| Compound | System | Functional | Remark | Result |
|---|---|---|---|---|
| OH-terminated m-HfO2(-111) (terminal OH: 2.3 nm⁻², bridging OH: 2.3 nm⁻²) | N atom (in C9H24HfN3O3; bonded to 2 C and Hf, and to Hf of the surface; one of 2 alike) of the adsorbed product of the step O-Hf(NEtMe)3* + O3 → O-Hf(NEtMe)2(NMeCHMe-OOOH)* (earlier: Hf(NEtMe)4 binds at O-H and loses NEtMe as HNEtMe), coverage 0.76 per nm² | r2SCAN+rVV10 | the product may have lower forms | shortest N-C bond distance 1.48 Å; length of the longest nitrogen–carbon bond 1.50 Å; bond length d(N-Hf) 2.20 Å; length of the N-Hf bond to the substrate 2.42 Å; Δz above the uppermost heavy atom of the adsorbate-free surface 0.8 Å |
| (0001) surface of α-quartz (SiO2) with 9.7 geminal silanol groups per nm² | N atom (in C8H26N4Sn; bonded to 2 C and Sn; one of 2 alike) of reacted Sn(NMe2)4 (turned into C8H26N4Sn (with H2 from the slab, on O)), coverage 0.70 per nm² | r2SCAN+rVV10 | other products may be lower | shortest N-C bond distance 1.44 Å; length of the longest nitrogen–carbon bond 1.45 Å; bond length d(N-Sn) 2.01 Å; Δz above the uppermost heavy atom of the adsorbate-free surface 3.0 Å |
| clean α-Al2O3(0001) surface | N atom (bonded to 2 C and Si, and to Al of the surface; one of 2 alike) of intact adsorbed SiMe2(NMe2)2, coverage 0.73 per nm² | r2SCAN+rVV10 | at best metastable, as a reacted form is lower | shortest N-C bond distance 1.49 Å; length of the longest nitrogen–carbon bond 1.50 Å; bond length d(N-Si) 1.86 Å; length of the N-Al bond to the substrate 2.05 Å; Δz above the uppermost heavy atom of the adsorbate-free surface 2.3 Å |